Relaxed structures from a DFT study of the ligand transfer F* + Ga(CH3)3 → CH3* + GaF(CH3)2, which hands CH3 to a top Hf atom (originally bonded to 6 F) on amorphous HfF4

They can include metastable forms and reference structures, such as a clean host or a free molecule. Learned potentials proposed many of the starting structures, and made any amorphous part.

A slab (C3F84GaH9Hf21), relaxed in r2SCAN+rVV10 with the first 41 atoms held:
118
Lattice="11.8 0 0 0 11.8 0 0 0 27.5" pbc="T T F"
F 5.717 9.584 6
F 1.492 7.548 6.907
F 9.397 2.659 7.144
F 1.214 11.111 7.293
F 5.964 4.958 7.647
F 2.848 3.16 7.697
F 9.274 11.02 7.718
F 5.382 11.571 7.737
F 3.58 6.214 7.822
F 3.494 8.928 7.803
Hf 5.394 9.531 7.841
F 5.854 7.575 8.051
F 11.416 1.073 8.326
F 5.754 2.096 8.572
F 0.294 3.442 8.555
F 7.288 9.639 8.612
F 8.407 6.707 8.658
Hf 2.073 7.484 8.687
Hf 10.201 2.698 8.822
F 10.072 4.825 8.817
F 11.653 7.276 8.796
F 3.118 0.094 8.944
F 1.584 5.478 9.087
Hf 5.205 5.897 9.073
Hf 1.021 11.507 9.11
F 1.482 9.423 9.271
Hf 2.189 3.504 9.42
Hf 8.826 10.73 9.517
Hf 5.036 0.693 9.615
F 9.318 0.978 9.594
F 9.474 8.8 9.646
Hf 9.971 6.732 9.745
F 4.931 10.3 9.732
F 11.016 10.793 9.744
F 8.427 3.249 9.844
F 3.878 7.447 9.807
F 1.375 1.622 9.867
F 7.02 11.754 9.894
F 3.743 4.77 10.005
F 3.712 2.307 10.123
F 6.196 4.356 10.172
F 6.236 6.863 10.56
F 1.631 7.317 10.847
F 10.864 2.781 10.874
F 10.921 5.348 11.005
F 1.732 11.214 11.125
F 6.027 1.936 11.162
F 11.074 7.801 11.207
F 1.283 3.83 11.303
F 8.706 6.651 11.353
F 7.429 8.939 11.415
F 4.165 0.221 11.478
Hf 7.34 3.416 11.557
F 9.025 11.047 11.601
F 8.412 1.666 12.024
F 11.287 0.412 12.102
F 9.15 4.101 12.199
F 6.881 5.2 12.424
Hf 7.04 7.339 12.425
Hf 11.332 3.983 12.491
F 2.281 9.218 12.473
Hf 0.765 7.771 12.615
F 11.566 9.582 12.813
F 4.649 10.043 12.845
Hf 2.904 11.121 12.79
F 0.585 5.721 12.89
F 5.124 6.987 12.934
F 2.349 1.314 13.026
Hf 9.679 0.485 13.118
F 3.991 4.428 13.319
F 2.549 6.936 13.391
F 10.504 2.385 13.456
F 6.765 2.952 13.504
F 10.748 7.36 13.573
F 1.097 3.366 13.744
F 4.599 1.455 13.785
F 6.767 8.84 13.839
F 8.306 6.844 13.942
F 6.562 11.547 13.912
F 9.487 10.429 14.048
F 1.306 11.005 14.093
F 10.405 4.849 14.196
Hf 3.059 2.812 14.346
F 8.381 1.216 14.611
F 0.911 8.464 14.65
Hf 3.968 6.221 14.676
F 10.968 0.272 14.76
F 3.623 10.969 14.768
F 4.386 8.359 14.899
Hf 5.487 10.057 14.876
Hf 11.421 10.059 14.913
Hf 6.37 1.638 15.047
F 5.74 5.774 15.181
F 2.78 4.597 15.326
Hf 9.969 6.52 15.316
F 4.85 2.994 15.494
F 10.167 8.551 15.695
F 2.417 1.816 15.79
F 5.55 0.085 16.053
F 11.596 6.208 16.205
F 3.204 6.781 16.338
F 6.432 9.467 16.39
F 8.671 5.935 16.535
F 7.122 2.327 16.61
F 0.177 10.38 16.663
H 1.641 4.505 17.939
H 3.323 3.963 18.112
H 5.646 6.247 18.165
H 0.858 7.652 18.31
C 2.551 4.61 18.535
H 5.269 7.936 18.542
H 2.13 8.871 18.506
Ga 3.123 6.492 18.626
C 5.04 6.9 18.799
C 1.771 7.9 18.856
H 2.328 4.232 19.537
H 5.375 6.739 19.828
H 1.501 8.016 19.909

A slab (C3F84GaH9Hf21), relaxed in r2SCAN+rVV10 with the first 41 atoms held:
118
Lattice="11.8 0 0 0 11.8 0 0 0 27.5" pbc="T T F"
F 5.717 9.584 6
F 1.492 7.548 6.907
F 9.397 2.659 7.144
F 1.214 11.111 7.293
F 5.964 4.958 7.647
F 2.848 3.16 7.697
F 9.274 11.02 7.718
F 5.382 11.571 7.737
F 3.58 6.214 7.822
F 3.494 8.928 7.803
Hf 5.394 9.531 7.841
F 5.854 7.575 8.051
F 11.416 1.073 8.326
F 5.754 2.096 8.572
F 0.294 3.442 8.555
F 7.288 9.639 8.612
F 8.407 6.707 8.658
Hf 2.073 7.484 8.687
Hf 10.201 2.698 8.822
F 10.072 4.825 8.817
F 11.653 7.276 8.796
F 3.118 0.094 8.944
F 1.584 5.478 9.087
Hf 5.205 5.897 9.073
Hf 1.021 11.507 9.11
F 1.482 9.423 9.271
Hf 2.189 3.504 9.42
Hf 8.826 10.73 9.517
Hf 5.036 0.693 9.615
F 9.318 0.978 9.594
F 9.474 8.8 9.646
Hf 9.971 6.732 9.745
F 4.931 10.3 9.732
F 11.016 10.793 9.744
F 8.427 3.249 9.844
F 3.878 7.447 9.807
F 1.375 1.622 9.867
F 7.02 11.754 9.894
F 3.743 4.77 10.005
F 3.712 2.307 10.123
F 6.196 4.356 10.172
F 6.228 6.875 10.554
F 1.614 7.263 10.831
F 10.869 2.778 10.878
F 10.954 5.379 11.004
F 1.751 11.308 11.095
F 6.055 1.94 11.151
F 11.078 7.846 11.204
F 1.267 3.841 11.306
F 7.422 8.964 11.327
F 8.725 6.704 11.37
F 4.289 0.101 11.554
Hf 7.354 3.428 11.559
F 9.05 11.047 11.605
F 8.453 1.666 11.988
F 11.323 0.413 12.159
F 9.181 4.13 12.155
F 2.146 9.278 12.304
F 6.922 5.226 12.403
Hf 7.017 7.399 12.405
Hf 11.318 3.992 12.488
Hf 0.768 7.772 12.589
F 11.571 9.638 12.85
Hf 2.872 11.149 12.784
F 0.572 5.746 12.935
F 2.352 1.348 12.966
F 5.143 6.892 12.957
Hf 9.671 0.489 13.122
F 4.314 9.771 13.226
F 3.611 4.518 13.307
F 2.581 7.044 13.334
F 4.713 2.119 13.476
F 10.458 2.395 13.477
F 6.991 2.991 13.532
F 10.721 7.434 13.582
F 6.679 8.932 13.704
F 1.023 3.401 13.772
F 6.285 11.557 13.824
F 8.255 6.917 13.962
F 9.507 10.403 14.045
F 10.351 4.887 14.187
F 1.44 10.915 14.233
Hf 2.961 2.787 14.41
F 3.877 11.731 14.484
F 8.281 1.001 14.568
F 0.912 8.445 14.639
Hf 3.908 6.18 14.669
F 11.01 0.232 14.779
Hf 6.235 1.617 14.905
Hf 11.413 10.031 14.874
F 4.821 8.042 15.119
Hf 5.431 10.038 15.057
F 5.514 5.315 15.228
Hf 9.923 6.552 15.293
F 2.86 4.475 15.531
F 1.982 1.756 15.66
F 4.525 2.439 15.77
F 10.202 8.584 15.752
H 3.019 9.466 15.934
F 2.877 6.879 16.109
F 5.828 0.065 16.161
F 11.527 6.22 16.222
F 6.829 9.515 16.216
F 7.099 2.575 16.263
F 8.63 6.089 16.573
F 0.356 10.305 16.648
C 3.612 9.989 16.68
H 3.685 11.068 16.679
H 4.273 9.39 17.304
H 1.258 7.628 17.786
H 1.806 0.743 18.054
Ga 2.015 10.026 18.1
C 1.457 8.256 18.653
C 1.901 0.01 18.857
H 2.247 7.774 19.232
H 0.562 8.315 19.275
H 2.808 0.241 19.42
H 1.048 0.109 19.529

A slab (C3F84GaH9Hf21), relaxed in r2SCAN+rVV10 with the first 41 atoms held:
118
Lattice="11.8 0 0 0 11.8 0 0 0 27.5" pbc="T T F"
F 5.717 9.584 6
F 1.492 7.548 6.907
F 9.397 2.659 7.144
F 1.214 11.111 7.293
F 5.964 4.958 7.647
F 2.848 3.16 7.697
F 9.274 11.02 7.718
F 5.382 11.571 7.737
F 3.58 6.214 7.822
F 3.494 8.928 7.803
Hf 5.394 9.531 7.841
F 5.854 7.575 8.051
F 11.416 1.073 8.326
F 5.754 2.096 8.572
F 0.294 3.442 8.555
F 7.288 9.639 8.612
F 8.407 6.707 8.658
Hf 2.073 7.484 8.687
Hf 10.201 2.698 8.822
F 10.072 4.825 8.817
F 11.653 7.276 8.796
F 3.118 0.094 8.944
F 1.584 5.478 9.087
Hf 5.205 5.897 9.073
Hf 1.021 11.507 9.11
F 1.482 9.423 9.271
Hf 2.189 3.504 9.42
Hf 8.826 10.73 9.517
Hf 5.036 0.693 9.615
F 9.318 0.978 9.594
F 9.474 8.8 9.646
Hf 9.971 6.732 9.745
F 4.931 10.3 9.732
F 11.016 10.793 9.744
F 8.427 3.249 9.844
F 3.878 7.447 9.807
F 1.375 1.622 9.867
F 7.02 11.754 9.894
F 3.743 4.77 10.005
F 3.712 2.307 10.123
F 6.196 4.356 10.172
F 6.249 6.872 10.541
F 10.858 2.755 10.871
F 1.635 7.345 10.862
F 10.908 5.322 10.993
F 1.724 11.208 11.121
F 6.031 1.944 11.168
F 1.307 3.775 11.3
F 8.688 6.661 11.344
F 11.058 7.75 11.257
F 7.408 8.959 11.427
F 4.155 0.226 11.482
Hf 7.346 3.43 11.557
F 9.026 11.059 11.591
F 8.405 1.67 12.029
F 11.306 0.364 12.124
F 9.15 4.096 12.212
F 6.879 5.222 12.417
Hf 7.014 7.353 12.421
Hf 11.356 3.977 12.478
F 2.268 9.21 12.496
Hf 0.773 7.731 12.658
F 0.697 5.681 12.773
F 11.515 9.518 12.839
Hf 2.88 11.119 12.782
F 5.071 7.07 12.851
F 4.635 10.058 12.853
Hf 9.684 0.499 13.109
F 2.377 1.317 13.058
F 4.072 4.437 13.339
F 10.539 2.366 13.443
F 6.786 2.979 13.511
F 2.542 6.938 13.526
F 1.141 3.365 13.747
F 10.842 7.208 13.682
F 4.634 1.506 13.795
F 8.341 6.956 13.92
F 6.727 8.853 13.86
F 6.558 11.569 13.915
F 9.45 10.465 14.028
F 10.557 4.823 14.146
F 1.279 11.016 14.072
Hf 3.085 2.856 14.335
F 8.388 1.237 14.621
Hf 4.064 6.248 14.693
F 0.932 8.502 14.675
F 10.946 0.272 14.785
F 3.612 11.02 14.765
F 5.937 5.924 14.945
F 4.319 8.407 14.891
Hf 5.457 10.087 14.868
Hf 11.389 10.054 14.898
Hf 6.392 1.662 15.036
F 2.803 4.65 15.31
Hf 9.835 6.424 15.361
F 4.906 3.053 15.5
F 10.141 8.559 15.546
F 8.584 4.876 15.64
F 2.499 1.892 15.831
F 5.561 0.11 16.054
F 11.477 6.114 16.233
F 6.336 9.453 16.42
F 3.716 6.623 16.506
F 7.138 2.317 16.639
F 0.116 10.326 16.681
H 8.218 7.868 16.978
H 5.782 4.411 17.417
C 8.882 7.122 17.436
Ga 8.23 5.038 17.643
H 9.85 7.59 17.645
H 5.941 6.151 17.698
H 10.656 4.267 17.931
H 9.519 2.91 18.035
C 6.328 5.171 17.972
C 9.689 3.949 18.32
H 8.462 7.039 18.447
H 6.138 5.009 19.035
H 9.728 3.999 19.409

A slab (CF83H3Hf21), relaxed in r2SCAN+rVV10 with the first 41 atoms held:
108
Lattice="11.8 0 0 0 11.8 0 0 0 27.5" pbc="T T F"
F 5.717 9.584 6
F 1.492 7.548 6.907
F 9.397 2.659 7.144
F 1.214 11.111 7.293
F 5.964 4.958 7.647
F 2.848 3.16 7.697
F 9.274 11.02 7.718
F 5.382 11.571 7.737
F 3.58 6.214 7.822
F 3.494 8.928 7.803
Hf 5.394 9.531 7.841
F 5.854 7.575 8.051
F 11.416 1.073 8.326
F 5.754 2.096 8.572
F 0.294 3.442 8.555
F 7.288 9.639 8.612
F 8.407 6.707 8.658
Hf 2.073 7.484 8.687
Hf 10.201 2.698 8.822
F 10.072 4.825 8.817
F 11.653 7.276 8.796
F 3.118 0.094 8.944
F 1.584 5.478 9.087
Hf 5.205 5.897 9.073
Hf 1.021 11.507 9.11
F 1.482 9.423 9.271
Hf 2.189 3.504 9.42
Hf 8.826 10.73 9.517
Hf 5.036 0.693 9.615
F 9.318 0.978 9.594
F 9.474 8.8 9.646
Hf 9.971 6.732 9.745
F 4.931 10.3 9.732
F 11.016 10.793 9.744
F 8.427 3.249 9.844
F 3.878 7.447 9.807
F 1.375 1.622 9.867
F 7.02 11.754 9.894
F 3.743 4.77 10.005
F 3.712 2.307 10.123
F 6.196 4.356 10.172
F 6.254 6.862 10.546
F 10.857 2.776 10.878
F 1.645 7.309 10.862
F 10.918 5.344 11.005
F 1.73 11.204 11.126
F 6.025 1.933 11.164
F 11.088 7.8 11.201
F 1.275 3.83 11.303
F 8.7 6.646 11.341
F 4.161 0.222 11.477
F 7.429 8.935 11.463
Hf 7.337 3.414 11.552
F 9.026 11.047 11.6
F 8.41 1.663 12.023
F 11.289 0.413 12.11
F 9.145 4.103 12.208
F 6.868 5.193 12.408
Hf 7.031 7.32 12.443
Hf 11.319 3.984 12.492
F 2.295 9.206 12.493
Hf 0.769 7.763 12.624
F 11.591 9.592 12.808
F 4.651 10.052 12.849
Hf 2.903 11.118 12.786
F 0.571 5.717 12.895
F 5.08 7.047 12.855
F 2.35 1.315 13.022
Hf 9.675 0.485 13.117
F 4.021 4.395 13.293
F 10.489 2.385 13.462
F 6.769 2.947 13.501
F 2.525 6.912 13.475
F 10.745 7.397 13.563
F 1.082 3.353 13.739
F 4.598 1.457 13.786
F 8.342 6.837 13.912
F 6.743 8.803 13.895
F 6.551 11.53 13.924
F 9.491 10.422 14.042
F 1.309 11.016 14.095
F 10.414 4.846 14.219
Hf 3.052 2.831 14.32
F 8.367 1.201 14.614
Hf 4.043 6.215 14.667
F 0.914 8.465 14.665
F 10.959 0.273 14.765
F 3.618 10.984 14.772
F 5.888 5.773 14.897
F 4.311 8.371 14.875
Hf 5.46 10.047 14.885
Hf 11.423 10.059 14.899
Hf 6.358 1.637 15.035
F 2.755 4.636 15.269
Hf 9.989 6.519 15.343
F 4.849 3.016 15.479
F 10.204 8.552 15.71
F 2.432 1.859 15.797
F 5.557 0.086 16.064
F 11.516 6.141 16.369
F 6.315 9.425 16.444
H 7.928 5.105 16.54
F 3.738 6.572 16.488
F 7.117 2.364 16.586
C 8.389 6.08 16.74
H 7.573 6.81 16.723
F 0.198 10.383 16.651
H 8.789 6.04 17.76

A slab (C3F84GaH9Hf21), relaxed in r2SCAN+rVV10 with the first 41 atoms held:
118
Lattice="11.8 0 0 0 11.8 0 0 0 27.5" pbc="T T F"
F 5.717 9.584 6
F 1.492 7.548 6.907
F 9.397 2.659 7.144
F 1.214 11.111 7.293
F 5.964 4.958 7.647
F 2.848 3.16 7.697
F 9.274 11.02 7.718
F 5.382 11.571 7.737
F 3.58 6.214 7.822
F 3.494 8.928 7.803
Hf 5.394 9.531 7.841
F 5.854 7.575 8.051
F 11.416 1.073 8.326
F 5.754 2.096 8.572
F 0.294 3.442 8.555
F 7.288 9.639 8.612
F 8.407 6.707 8.658
Hf 2.073 7.484 8.687
Hf 10.201 2.698 8.822
F 10.072 4.825 8.817
F 11.653 7.276 8.796
F 3.118 0.094 8.944
F 1.584 5.478 9.087
Hf 5.205 5.897 9.073
Hf 1.021 11.507 9.11
F 1.482 9.423 9.271
Hf 2.189 3.504 9.42
Hf 8.826 10.73 9.517
Hf 5.036 0.693 9.615
F 9.318 0.978 9.594
F 9.474 8.8 9.646
Hf 9.971 6.732 9.745
F 4.931 10.3 9.732
F 11.016 10.793 9.744
F 8.427 3.249 9.844
F 3.878 7.447 9.807
F 1.375 1.622 9.867
F 7.02 11.754 9.894
F 3.743 4.77 10.005
F 3.712 2.307 10.123
F 6.196 4.356 10.172
F 6.258 6.855 10.532
F 10.848 2.768 10.875
F 1.631 7.39 10.868
F 10.878 5.307 10.993
F 1.723 11.218 11.12
F 6.026 1.925 11.154
F 1.306 3.758 11.303
F 8.636 6.617 11.29
F 11.031 7.718 11.333
F 4.166 0.24 11.482
Hf 7.349 3.401 11.543
F 7.37 8.925 11.508
F 9.028 11.051 11.595
F 8.412 1.653 12.031
F 11.3 0.376 12.111
F 9.135 4.08 12.252
F 6.86 5.172 12.394
Hf 11.355 3.999 12.487
Hf 6.976 7.294 12.462
F 2.318 9.241 12.504
F 4.925 7.167 12.645
F 0.721 5.704 12.697
Hf 0.801 7.766 12.684
Hf 2.869 11.173 12.772
F 11.545 9.539 12.871
F 4.66 10.111 12.869
F 2.421 1.412 12.997
Hf 9.696 0.495 13.12
F 4.222 4.455 13.3
F 10.558 2.376 13.45
F 6.727 2.895 13.475
F 2.525 6.925 13.615
F 8.536 7.094 13.744
F 1.172 3.412 13.763
F 4.599 1.414 13.904
F 11.038 7.232 13.879
F 6.692 8.845 13.917
F 9.484 10.471 14.041
F 1.261 11.172 13.988
F 6.577 11.542 13.955
F 10.613 4.882 14.153
Hf 3.112 2.901 14.325
F 6.203 6.328 14.448
Hf 4.213 6.26 14.509
F 8.381 1.261 14.638
F 1.08 8.654 14.685
F 10.926 0.314 14.812
H 7.997 4.423 14.798
Hf 5.397 10.078 14.832
F 3.541 10.942 14.78
F 4.263 8.379 14.874
Hf 11.46 10.107 14.947
Hf 6.397 1.63 15.076
F 2.863 4.745 15.207
Hf 9.736 6.452 15.386
F 4.965 3.11 15.457
F 10.317 8.691 15.733
F 2.529 1.968 15.832
C 8.466 4.676 15.756
F 5.53 0.005 16.051
H 9.073 3.82 16.068
F 4.418 6.333 16.387
H 7.671 4.833 16.49
F 8.323 7.421 16.51
F 6.162 9.314 16.49
F 0.36 10.531 16.643
H 8.696 10.636 16.647
F 11.053 6.182 16.708
F 7.008 2.031 16.801
C 8.682 10.302 17.687
Ga 7.617 8.695 17.815
H 9.709 10.138 18.013
H 5.924 6.948 18.345
H 8.244 11.095 18.295
C 6.609 7.531 18.962
H 7.276 6.849 19.49
H 6.035 8.096 19.697

A slab (C3F84GaH9Hf21), relaxed in r2SCAN+rVV10 with the first 41 atoms held:
118
Lattice="11.8 0 0 0 11.8 0 0 0 27.5" pbc="T T F"
F 5.717 9.584 6
F 1.492 7.548 6.907
F 9.397 2.659 7.144
F 1.214 11.111 7.293
F 5.964 4.958 7.647
F 2.848 3.16 7.697
F 9.274 11.02 7.718
F 5.382 11.571 7.737
F 3.58 6.214 7.822
F 3.494 8.928 7.803
Hf 5.394 9.531 7.841
F 5.854 7.575 8.051
F 11.416 1.073 8.326
F 5.754 2.096 8.572
F 0.294 3.442 8.555
F 7.288 9.639 8.612
F 8.407 6.707 8.658
Hf 2.073 7.484 8.687
Hf 10.201 2.698 8.822
F 10.072 4.825 8.817
F 11.653 7.276 8.796
F 3.118 0.094 8.944
F 1.584 5.478 9.087
Hf 5.205 5.897 9.073
Hf 1.021 11.507 9.11
F 1.482 9.423 9.271
Hf 2.189 3.504 9.42
Hf 8.826 10.73 9.517
Hf 5.036 0.693 9.615
F 9.318 0.978 9.594
F 9.474 8.8 9.646
Hf 9.971 6.732 9.745
F 4.931 10.3 9.732
F 11.016 10.793 9.744
F 8.427 3.249 9.844
F 3.878 7.447 9.807
F 1.375 1.622 9.867
F 7.02 11.754 9.894
F 3.743 4.77 10.005
F 3.712 2.307 10.123
F 6.196 4.356 10.172
F 6.238 6.869 10.556
F 10.852 2.76 10.869
F 1.625 7.34 10.863
F 10.91 5.326 10.993
F 1.736 11.208 11.117
F 6.029 1.944 11.172
F 1.307 3.776 11.301
F 8.685 6.648 11.341
F 11.049 7.754 11.264
F 4.175 0.212 11.49
Hf 7.349 3.428 11.546
F 7.418 8.95 11.453
F 9.029 11.054 11.586
F 8.397 1.662 12.035
F 11.315 0.369 12.099
F 9.142 4.093 12.197
F 6.87 5.213 12.414
Hf 7.03 7.337 12.437
Hf 11.342 3.987 12.488
F 2.273 9.199 12.488
Hf 0.766 7.728 12.668
F 0.694 5.679 12.784
F 11.543 9.542 12.836
Hf 2.888 11.101 12.775
F 5.087 7.064 12.891
F 4.628 10.018 12.861
Hf 9.701 0.492 13.095
F 2.398 1.31 13.058
F 10.528 2.358 13.44
F 4.08 4.424 13.358
F 6.805 2.993 13.513
F 2.544 6.93 13.54
F 10.86 7.248 13.703
F 4.659 1.553 13.752
F 1.137 3.352 13.753
F 8.339 6.918 13.934
F 6.738 8.844 13.887
F 6.506 11.579 13.884
F 9.462 10.469 14.019
F 10.53 4.798 14.129
F 1.312 11.023 14.076
Hf 3.067 2.854 14.336
F 8.366 1.196 14.618
Hf 4.068 6.235 14.705
F 0.961 8.521 14.68
F 10.959 0.278 14.768
F 3.658 11.068 14.758
F 4.311 8.402 14.921
Hf 5.46 10.067 14.878
Hf 11.407 10.055 14.904
Hf 6.372 1.65 14.977
F 5.931 5.85 14.955
F 2.797 4.643 15.319
Hf 9.834 6.462 15.437
F 4.908 3.01 15.534
F 10.164 8.603 15.571
F 2.51 1.872 15.831
F 8.597 4.858 15.771
F 5.62 0.137 16.073
F 11.512 6.068 16.205
F 7.224 2.45 16.543
F 3.789 6.577 16.537
F 6.303 9.471 16.456
F 0.173 10.387 16.665
H 10.115 2.725 17.185
H 7.96 7.473 17.297
H 6.121 5.706 17.435
C 8.975 7.068 17.408
Ga 8.081 4.138 17.544
H 9.591 7.863 17.836
C 9.755 3.315 18.03
H 5.629 4.142 18.105
C 6.41 4.902 18.108
H 8.922 6.303 18.194
H 10.501 4.076 18.26
H 9.644 2.66 18.894
H 6.506 5.309 19.114

A slab (CF83H3Hf21), relaxed in r2SCAN+rVV10 with the first 41 atoms held:
108
Lattice="11.8 0 0 0 11.8 0 0 0 27.5" pbc="T T F"
F 5.717 9.584 6
F 1.492 7.548 6.907
F 9.397 2.659 7.144
F 1.214 11.111 7.293
F 5.964 4.958 7.647
F 2.848 3.16 7.697
F 9.274 11.02 7.718
F 5.382 11.571 7.737
F 3.58 6.214 7.822
F 3.494 8.928 7.803
Hf 5.394 9.531 7.841
F 5.854 7.575 8.051
F 11.416 1.073 8.326
F 5.754 2.096 8.572
F 0.294 3.442 8.555
F 7.288 9.639 8.612
F 8.407 6.707 8.658
Hf 2.073 7.484 8.687
Hf 10.201 2.698 8.822
F 10.072 4.825 8.817
F 11.653 7.276 8.796
F 3.118 0.094 8.944
F 1.584 5.478 9.087
Hf 5.205 5.897 9.073
Hf 1.021 11.507 9.11
F 1.482 9.423 9.271
Hf 2.189 3.504 9.42
Hf 8.826 10.73 9.517
Hf 5.036 0.693 9.615
F 9.318 0.978 9.594
F 9.474 8.8 9.646
Hf 9.971 6.732 9.745
F 4.931 10.3 9.732
F 11.016 10.793 9.744
F 8.427 3.249 9.844
F 3.878 7.447 9.807
F 1.375 1.622 9.867
F 7.02 11.754 9.894
F 3.743 4.77 10.005
F 3.712 2.307 10.123
F 6.196 4.356 10.172
F 6.274 6.845 10.535
F 10.86 2.777 10.877
F 1.655 7.318 10.862
F 10.916 5.336 11
F 1.725 11.216 11.13
F 6.023 1.929 11.17
F 11.09 7.792 11.215
F 1.286 3.816 11.307
F 8.683 6.643 11.328
F 4.154 0.237 11.479
Hf 7.344 3.403 11.539
F 7.403 8.904 11.542
F 9.028 11.042 11.601
F 8.415 1.655 12.02
F 11.292 0.414 12.106
F 9.149 4.095 12.218
F 6.868 5.172 12.378
Hf 11.326 3.991 12.488
Hf 6.982 7.279 12.499
F 2.305 9.223 12.496
F 4.941 7.173 12.649
Hf 0.785 7.78 12.621
F 11.595 9.601 12.808
Hf 2.892 11.144 12.79
F 0.6 5.721 12.852
F 4.638 10.087 12.868
F 2.376 1.353 13.045
Hf 9.682 0.484 13.115
F 4.179 4.45 13.284
F 10.507 2.386 13.46
F 6.801 2.955 13.505
F 2.511 6.927 13.522
F 10.825 7.397 13.605
F 1.106 3.378 13.744
F 4.618 1.508 13.798
F 8.458 6.93 13.858
F 6.689 8.806 13.938
F 9.493 10.423 14.042
F 6.546 11.538 13.951
F 1.296 11.048 14.089
F 10.447 4.864 14.218
Hf 3.084 2.897 14.314
F 6.129 6.226 14.468
Hf 4.156 6.269 14.511
F 8.374 1.207 14.616
F 0.946 8.513 14.676
F 10.952 0.278 14.769
F 3.602 11.026 14.783
F 4.239 8.392 14.865
Hf 5.43 10.068 14.902
Hf 11.421 10.063 14.903
Hf 6.374 1.654 15.042
F 2.782 4.744 15.158
Hf 9.988 6.524 15.348
F 4.898 3.103 15.456
F 10.205 8.556 15.725
F 2.495 1.956 15.814
F 5.546 0.122 16.075
H 7.781 5.124 16.288
F 11.478 6.145 16.431
F 4.273 6.349 16.384
F 6.205 9.432 16.495
F 7.127 2.378 16.597
C 8.324 6.008 16.644
H 7.581 6.81 16.708
F 0.186 10.405 16.655
H 8.67 5.787 17.66
